Simulation summary

With r²SCAN with semicore states, we obtain for an O atom (bonded to 4 In at 2.13 to 2.52 Å) in In₂O₃ (amorphous) (no defects, quench #4) (remark: such values missed their lab check; a learned potential made the glass) a ¹⁷O C_Q of -2.29 MHz.

With PBEsol on r²SCAN+rVV10 geometries, we obtain for an isolated HfO₂(111) slab of 5 cation planes built from the cubic P4̄3m phase (2 H₂O adsorbed on each surface per 44 Å² cell) (remark: not checked against measurements; the film left that phase as it relaxed, and what it became depends on the search) a surface excess energy per unit area relative to the parent crystal and gaseous H₂O at 0 K, averaged over both sides of 0.102 J/m2 and an excess energy over the bulk monoclinic (P21/c) polymorph and free H₂O molecules at 0 K of 184.1 meV per cation.

Calculations on an O atom (neighbours Ga at 1.84 Å (which has 4 O), In at 2.08 Å (5 O), In at 2.13 Å (5 O)) in low-density non-crystalline InGaZnO₄ (mass density 4.75 g/cm³) (pristine structure from quench run 4, 1 eV line broadening, absolute energy scale set by the measured peak of ZnO) with r²SCAN with half a core hole (remark: not checked against measurements; a learned potential made the glass) yield an O K-edge σ_abs at peak 1 of 3 of 0.87 Mb, a peak absorption cross section at the oxygen K edge (2nd peak out of 3) of 0.98 Mb and a photoabsorption cross-section σ at the 3rd of 3 O K-edge peaks of 0.47 Mb.

Calculations on hydrogen interstitial defect in amorphous In-Ga-Zn oxide of metal composition In:Ga:Zn = 1:1:2 (averaged over sites, EF = CBM, ½H₂ reference) with hybrid DFT (HSE06) (remark: a learned potential made the glass; not checked against measurements; some of its traps are shallow in r2SCAN, and may ionise in a larger cell) yield a defect formation energy E^f[X^q] for q = -1 of 0.56 eV.

With r²SCAN + SOC + Boltzmann transport with a constant mean free path, we obtain for Ti₃Pt₅ (space group Ibam) (r2SCAN cell and atomic positions, with b > c > a) (remark: the same calculation in r2SCAN missed its lab check) a 295 K Hall concentration (unsigned, from the mean Hall coefficient) of 2.29 ×10²² cm⁻³ and a carrier Hall mobility normalised to a mean free path of 1 nm at 295 K of 1.11 cm² V⁻¹ s⁻¹.

Calculations on dissociative ionization of gaseous GeF₃Br into GeF₃ + Br⁺ + 2 e⁻ by electron impact with CCSD(T)//ωB97X-D3(BJ) (remark: not checked against measurements) yield a thermochemical onset at 0 K of 15.14 eV.

Calculations on the reaction SiHF2* → SiF2* + H* on Si-terminated PtSi(011) (axes b < a < c) with r²SCAN+rVV10//rev-vdW-DF2 (remark: the same calculation in rev-vdW-DF2 missed its lab check) yield a forward activation barrier from the adsorbed reactant of 0.51 eV.

Calculations on a pristine freestanding hexagonal SiO₂ bilayer with one Cl₂ molecule on it (in its well within the opening) with HSE06-D3(BJ) on r²SCAN+rVV10 geometries yield a computed Γ-point band gap (84-atom sheet supercell) of 4.79 eV.

Calculations on an intermediate in the gas-phase ligand-exchange reaction MoOCl₃ + BH₃ → MoH(O)Cl₂ + BH₂Cl (doublet, with both the old and the new bonds) with r²SCAN-D4//ωB97X-D3(BJ) (remark: not checked against measurements) yield a H(298 K) − ΣH(free reactants, 298 K) of -104.3 kJ mol⁻¹.

Calculations on AlH(Me-amd) adsorbed on Al-terminated θ-CuAl2(001) (Me-amd: N,N'-dimethylacetamidinate) with rev-vdW-DF2 yield a work function change upon adsorption at one adsorbate per 1.46 nm² of -0.21 eV and a highest adsorbate normal-mode frequency (harmonic approximation) of 3013 1/cm.

Calculations on bare Si(100), with buckled dimers (p(2×2)) (1.18 nm² cell) with HSE06//r²SCAN+rVV10 yield a valence band edge of the slab, referenced to the vacuum level of -5.50 eV and a CBM of the slab vs. vacuum of -4.79 eV.

With ωB97M-V//ωB97X-D3(BJ), we obtain for the reaction ClO₂F(g) + e⁻ → ClOF(g) + O⁻(g) (remark: not checked against measurements) a thermochemical onset at 0 K of 1.55 eV.

Calculations on SiCl₂N(C(CH₃)(NCH₃))(CH₃) adsorbed on the mixed Ni/Si-terminated NiSi(111) surface with rev-vdW-DF2 yield a total net Bader charge summed over the adsorbate atoms of -1.49 e, a work function change upon adsorption at one adsorbate per 1.16 nm² of -0.39 eV and a highest adsorbate normal-mode frequency (harmonic approximation) of 3040 1/cm.

With LAK + Landauer transport, we obtain for an C interstitial at the Σ3 (112)[11̄0] symmetric tilt grain boundary of CsCl-type NiAl (solute coverage of 2.49 nm⁻²) (remark: the same calculation in r2SCAN missed its lab check on pure metals' clean boundaries) a solute contribution to the specific grain boundary resistance of 0.215 fΩ m², an area-normalized resistance of 0.520 fΩ m², a mean electron reflectance of 35.2 % and a G/A (Landauer) of 0.6767 ×10¹⁵ S/m².

With transition-state theory on r²SCAN-D4//PBE0-D3(BJ), we obtain for the gas-phase reaction TaF4(OEt) → TaHF4 + MeCHO (remark: not checked against measurements; the saddle lies below the separated products) a base-10 logarithm of the high-pressure limiting rate constant (in s⁻¹) at 200 °C of -7.9, a base-10 logarithm of the high-pressure limiting rate constant (in s⁻¹) at 300 °C of -4.2 and a base-10 logarithm of the high-pressure limiting rate constant (in s⁻¹) at 400 °C of -1.6.

With PBE0-D3(BJ)//ωB97X-D3(BJ), we obtain for the gas-phase ion-pair formation e⁻ + CH2OMe → OCH3⁺ (rearranged) + CH2⁻ + e⁻ (parent molecule: methoxymethyl radical) (remark: not checked against measurements) a thermochemical onset at 0 K of 10.89 eV.

With rev-vdW-DF2, we obtain for Al/Ir-terminated IrAl(110) with O in a subsurface interstitial position (O coverage 5.9 atoms/nm² (3 per cell), most weakly bound atom at its most stable site 2.15–4.3 Å below the surface, the rest staying adsorbed) (remark: a whole plane shifted sideways, so it may depend on the slab's size) a largest shift in a host atom's position caused by all oxygen atoms in the cell of 0.73 angstrom and a substrate distortion energy E_dist per cell from all oxygen atoms combined of 3.05 eV.

With PBE0-D3(BJ)/SMD//B3LYP-D4, we obtain for the wet-etch step in which HF and H₃O⁺ in water jointly break the Ge-Si bond of the SiGe cluster model GeH₂(SiH₃)-SiH₃ (3 additional explicit water molecules, 1 M preassociated etchant, direct pathway without adduct formation) (remark: this method missed its lab check; ωB97M-V's barriers for Ge and SiGe are far above those from measured etch rates) a largest free energy barrier at 25 °C measured from the reactants or any preceding minimum of 242.6 kJ mol⁻¹ and a base-10 logarithm of the per-bond Eyring rate in s⁻¹ at 25 °C and a pre-associated etchant concentration of 1 mol L⁻¹ of -29.7.

With transition-state theory on optB88-vdW//r²SCAN+rVV10, we obtain for H2O adsorbed on a full inhibitor layer of butanethiol (bound by BuSH + OH* → C4H9S* + H2O; 3.0 per nm²) on hydroxylated m-ZrO₂(1̄11) with 4.5 × 10¹⁴ bridging OH/cm² (supercell area of 1.33 nm²) (remark: r2SCAN+rVV10 missed its lab check on layers' densities and losses) an Arrhenius desorption activation energy of the intact molecule at 250 °C of 0.76 eV, a decadic logarithm of the molecular desorption rate constant in s⁻¹ at 150 °C of 7.3, a decadic logarithm of the molecular desorption rate constant in s⁻¹ at 250 °C of 9.0, a decadic logarithm of the molecular desorption rate constant in s⁻¹ at 350 °C of 10.2 and a decadic logarithm of the molecular desorption rate constant in s⁻¹ at 450 °C of 11.0.

With ωB97M-V/SMD//B3LYP-D4, we obtain for the second transition state in the aqueous cleavage of the Si-Si bond of SiH(OH)-SiH2 in the ring SiH(OH)(SiH2)4 (a cluster model of amorphous silicon) by OH⁻ (3 further explicit waters, etchant at 1 mol/L, direct path with no adduct; at this point: H transfer) a charge of the central Si in Knizia's intrinsic atomic orbital scheme of 1.23 e and an IAO charge q(Si) of the leaving atom of -0.09 e.

With ωB97M-V//ωB97X-D3(BJ), we obtain for the post-reaction complex of the gas-phase protolysis Co(CH₂CHCH₂)(CO)₃ + HCl → CoCl(CO)₃ + CH₃CHCH₂ (S = 0) (remark: not checked against measurements) a H(298 K) − ΣH(free reactants, 298 K) of -75.4 kJ mol⁻¹.

Calculations on the reaction H₂* + Br* → HBr* + H* on Si-terminated Mo₃Si(110) with optB88-vdW//rev-vdW-DF2 (remark: not checked against measurements) yield a reaction energy relative to isolated adsorbed species, without coadsorbate interactions of 1.22 eV.

With PBEsol (partly with r²SCAN force constants) + T-matrix and Boltzmann transport, we obtain for substitutional arsenic on the phosphorus site (As_P) in zinc-blende boron monophosphide (neutral charge state) (remark: the same calculation in r2SCAN missed its lab check) a lattice thermal conductivity (LTC) with 1 × 10^17 defects/cm^3 at T = 300 K of 493 W/m-K, a κph (T = 300 K, n_def = 1 × 10¹⁸ cm⁻³) of 472 W/m-K, a phonon thermal conductivity at 300 K and a defect density of 1 × 10¹⁹ cm⁻³ of 375 W/m-K, a κL at 300 K with 1 × 10²⁰ defects/cm³ of 205 W/m-K and a κph (T = 300 K, n_def = 1 × 10²¹ cm⁻³) of 77.7 W/m-K.

With RPBE on rescaled rev-vdW-DF2 geometries, we obtain for Sb substituting for one Co atom at a depth of 0.1 Å in Co/Si-terminated CoSi(100) (structural relaxation displaces antimony from the site) (remark: the same calculation in rev-vdW-DF2 missed its lab check on pure metals; the clean slab may be magnetic; metastable, as the impurity lies lower away from the site) a Sb_Co defect formation energy with chemical potentials from gas-phase SbH₃ minus 3/2 H₂ for Sb and the ferromagnetic elemental solid for Co of -0.56 eV.